DFT results

ZnHg7Se4Te4 [P3m1]
functional: HSE
remark: doubtful: it includes the strain energy of another functional's geometry
excess enthalpy over a mechanical mixture of P3m1 Zn2SeTe and P3m1 Hg2SeTe: 9.858 meV per atom